[GGA-PBEsol] Co3Pd, (0001)-cut slab, ~8 Å thick, outermost Pd replaced by W: mean nearest-neighbour distance = 2.445 Å, thickness between the outermost atoms = 6.053 Å, first-neighbor distance from a substitutional site to the film's host atoms = 2.429 Å
[r²SCAN] Au5Zn2 (C2/c), (001) surface, 7.3 Å film: mean nearest-neighbour distance = 2.592 Å, height difference between the highest and lowest nuclei in the film = 5.540 Å, min. internuclear distance = 2.529 Å